metal-ferroelectric-metal stack of (001)-oriented P4mm BaTiO3 and Pt(001) electrodes at zero bias, 17 cation planes thick, ending in TiO2, fcc Pt strained to fit the film, abrupt single-domain model, with Al in place of all the outermost cations at its top interface, polarized toward the top interface by r²SCAN+rVV10 (remark: not checked against measurements; carriers spilled into the film in r2SCAN+rVV10, so barriers and fields reflect a pinned band edge, not the interface) => out-of-plane electric field in the film (negative if it opposes the polarization) -1.8 MV/cm
orthorhombic (Pca2_1) ZrO2(001) ferroelectric capacitor with Ti-terminated TiB2(0001) electrodes at zero bias, 8 cation planes thick, AlB2-type TiB2 strained to fit the film, abrupt single-domain model, polarization counted from cubic fluorite by r²SCAN+rVV10 (remark: not checked against measurements; the film became distorted at an interface) => out-of-plane electric field in the film (negative if it opposes the polarization) -2.1 MV/cm
orthorhombic (Pca2_1) Hf0.5Zr0.5O2(001) ferroelectric capacitor with Mo(110) electrodes at zero bias, 8 cation planes thick, ordered alloy, bcc Mo strained to fit the film, abrupt single-domain model, polarization counted from cubic fluorite, with Nb in place of the metal of the electrode's first plane at its top interface, polarized away from the top interface by PBEsol on r²SCAN+rVV10 geometries (remark: not checked against measurements) => out-of-plane electric field in the film (negative if it opposes the polarization) 3.0 MV/cm
metal-ferroelectric-metal stack of (001)-oriented P4mm PbTiO3 and Ag(001) electrodes at zero bias, 16 cation planes thick, ending in TiO2 below and PbO above, fcc Ag strained to fit the film, abrupt single-domain model, polarized toward the top interface by PBEsol on r²SCAN+rVV10 geometries (remark: not checked against measurements; the electrode is strained by up to 5.0%; sensitive to the k-mesh; a band edge is near the Fermi level in r2SCAN+rVV10, so carriers may spill into the film) => out-of-plane electric field in the film (negative if it opposes the polarization) -2.7 MV/cm
orthorhombic (Pca2_1) ZrO2(111) ferroelectric capacitor with Ru(0001) electrodes at zero bias, 6 cation planes thick, hcp Ru strained to fit the film, abrupt single-domain model, polarization counted from cubic fluorite, with 1/2 H added for each outermost cation at its top interface, polarized away from the top interface by r²SCAN+rVV10 (remark: not checked against measurements) => out-of-plane electric field in the film (negative if it opposes the polarization) 0.9 MV/cm
orthorhombic (Pca2_1) HfO2(001) ferroelectric capacitor with N-terminated ZrN(111) electrodes at zero bias, 8 cation planes thick, rock-salt ZrN strained to fit the film, abrupt single-domain model, polarization counted from cubic fluorite by PBEsol on r²SCAN+rVV10 geometries (remark: not checked against measurements; the electrode is strained by up to 6.9%; an electrode reconstructed) => out-of-plane electric field in the film (negative if it opposes the polarization) 8.2 MV/cm
short-circuited NiAl/KNbO3/NiAl (001) heterostructure with Ni-terminated NiAl and with KNbO3 in the tetragonal P4mm phase, 16 cation planes thick, ending in NbO2 below and KO above, CsCl-type NiAl strained to fit the film, abrupt single-domain model, polarized toward the top interface, reached by spontaneous reversal from the opposite polarity by r²SCAN+rVV10 (remark: not checked against measurements; sensitive to the k-mesh; carriers spilled into the film in r2SCAN+rVV10, so barriers and fields reflect a pinned band edge, not the interface) => out-of-plane electric field in the film (negative if it opposes the polarization) -0.5 MV/cm
orthorhombic (Pca2_1) HfO2(001) ferroelectric capacitor with Ti-terminated TiN(111) electrodes at zero bias, 8 cation planes thick, rock-salt TiN strained to fit the film, abrupt single-domain model, polarization counted from cubic fluorite, with 1 O added for each outermost cation at its top interface, polarized away from the top interface by TASK on r²SCAN+rVV10 geometries (remark: not checked against measurements) => out-of-plane electric field in the film (negative if it opposes the polarization) -1.7 MV/cm
a shorted capacitor of polar (Pca21) Hf0.5Zr0.5O2 (001) between Ti-ended TiN(111) electrodes, 8 cation planes thick, ordered alloy, rock-salt TiN strained to fit the film, abrupt single-domain model, polarization counted from cubic fluorite, with 1/2 H added for each outermost cation at its top interface, polarized away from the top interface by TASK on r²SCAN+rVV10 geometries (remark: not checked against measurements; the film became distorted at an interface) => out-of-plane electric field in the film (negative if it opposes the polarization) -3.8 MV/cm
orthorhombic (Pca2_1) Hf0.5Zr0.5O2(001) ferroelectric capacitor with N-terminated NbN(111) electrodes at zero bias, 8 cation planes thick, ordered alloy, rock-salt NbN strained to fit the film, abrupt single-domain model, polarization counted from cubic fluorite by PBEsol on r²SCAN+rVV10 geometries (remark: not checked against measurements; an electrode reconstructed) => out-of-plane electric field in the film (negative if it opposes the polarization) 9.4 MV/cm
a shorted capacitor of polar (Pca21) Hf0.5Zr0.5O2 (111) between Pt(111) electrodes, 6 cation planes thick, ordered alloy, fcc Pt strained to fit the film, abrupt single-domain model, polarization counted from cubic fluorite, with 1 O added for each outermost cation at its top interface, polarized toward the top interface by LDA on r²SCAN+rVV10 geometries (remark: not checked against measurements; an electrode reconstructed) => out-of-plane electric field in the film (negative if it opposes the polarization) 4.4 MV/cm
orthorhombic (Pca2_1) Hf0.5Zr0.5O2(001) ferroelectric capacitor with W(110) electrodes at zero bias, 8 cation planes thick, ordered alloy, bcc W strained to fit the film, abrupt single-domain model, polarization counted from cubic fluorite, with Nb in place of all the outermost cations and 1/2 O added for each outermost cation at its top interface, polarized toward the top interface by RPBE on r²SCAN+rVV10 geometries (remark: not checked against measurements) => out-of-plane electric field in the film (negative if it opposes the polarization) 0.7 MV/cm